With r2SCAN, we obtain for Mg5IrAg (space group P4/mmm) a mean Bader basin volume V_Bader of Mg of 7.4 Å3, a mean Bader basin volume V_Bader of Ir of 57.2 Å3 and a mean Bader basin volume V_Bader of Ag of 42.9 Å3. With r2SCAN+U, we obtain for AcNpO₄ (space group C2/c, #15) a mean Bader basin volume V_Bader of Ac of 21.0 Å3, a mean Bader basin volume V_Bader of Np of 15.8 Å3 and a mean Bader basin volume V_Bader of O of 14.4 Å3. Calculations on Ag7CoF12 (space group P-1) with r2SCAN+U yield a mean Bader basin volume V_Bader of Ag of 17.3 Å3, a mean Bader basin volume V_Bader of Co of 7.3 Å3 and a mean Bader basin volume V_Bader of F of 12.5 Å3. Calculations on TiMnRh₂ (space group P4/mmm, #123) with r2SCAN yield a mean Bader basin volume V_Bader of Ti of 9.0 Å3, a mean Bader basin volume V_Bader of Mn of 11.2 Å3 and a mean Bader basin volume V_Bader of Rh of 18.9 Å3.